Task: estimate the r²SCAN result for the tetragonal ZrNiGe2 (102) surface [P4/nmm, no. 129].
Answer: E_surf 1.50 J/m^2

Q: What does r²SCAN give for TlLa7Nb24O72 [Cm]?
A: The formation energy is -3.03 eV/atom.

Q: What does r2SCAN+U give for orthorhombic Cu2NiTeO6 [I212121, no. 24]?
A: The formation energy is -1.05 eV/atom.

Task: estimate the r²SCAN result for Ni24Ge8N [P4/mmm] (no spin).
Answer: V/N 11.0 A^3/atom

Task: estimate the RPBE result for the cubic WRu2Be (110) surface [Fm-3m, no. 225].
Answer: E_ads(H) from RPBE -0.62 eV, RPBE-calculated adsorption energy E_ads for CO -1.871 eV and E_ads(H) − E_ads(CO) (RPBE) 1.25 eV

Task: estimate the GGA-PBEsol result for the rhombohedral Zr3N2 (11-26) surface [R-3c, no. 167].
Answer: E_surf 2.31 J/m^2

Q: What does r²SCAN give for V15AuC8 [Cm]?
A: The bulk modulus K is 222 GPa.

Task: estimate the r²SCAN result for BaGd2O4 [Pnma].
Answer: lowest antisite pair formation energy 2.04 eV

Q: What does r2SCAN, against HSE06's band edges give for Nb on Mo's site in KLaMo2O8 [C2/c]?
A: The donor ionization energy ΔE_D from the conduction band edge is 3.32 eV, the deepest defect energy level (above the VBM or below the CBM, whichever is closer) is 1.44 eV, the energy of the defect's acceptor level (E_VBM = 0) is 1.44 eV, the defect capture barrier E_b (classical) is 0.98 eV and the peak position of the acceptor luminescence band is 2.21 eV.

Task: estimate the r²SCAN result for ZrMo2O8 [C2/c].
Answer: electron self-trapping energy 0.58 eV and electron polaron level depth (E_CBM − ε_pol) 1.53 eV

Task: estimate the r2SCAN, quasi-harmonic to first order result for rocksalt zirconium mononitride [Fm-3m, no. 225].
Answer: r2SCAN-calculated average linear thermal expansivity at T = 300 K 6.7 ppm/°C, r2SCAN average linear TEC in the range 300–1000 K 7.9 ppm/°C, r2SCAN-calculated mean Grüneisen constant at 300 K 1.87 and α_V B_T (300 K, r²SCAN) 5.18 MPa/K
Experimentally, it has a linear thermal expansion coefficient of 7.24 10⁻⁶/K (fcc).

Task: estimate the a search for surface states (r2SCAN+rVV10) result for rhombohedral HgInPSe [R3m, no. 160].
Answer: calculated band gap narrowing due to unoccupied surface states 0.00 eV, calculated band gap narrowing due to occupied surface states 0.00 eV and calculated part of the energy gap E_g taken up by surface states 0.00 eV

Q: What does r²SCAN give for Hf3CBi [Cmcm]?
A: The V/N is 18.8 A^3/atom.

Q: What does r²SCAN give for trigonal Ca7Ta32VO88 [P312, no. 149] (remark: the magnetic order is undecided)?
A: The maximum on-site magnetic moment is 2.43 Bohr magnetons and the magnetic polarization J is 0.02 T.

Task: estimate the HSE result for tetragonal Ca2LaAgF8 [I4/mmm, no. 139].
Answer: calculated E_gap 5.56 eV

Q: What does HSE give for monoclinic YbV4O8 [P21/c, no. 14]?
A: The calculated E_gap is 0.82 eV.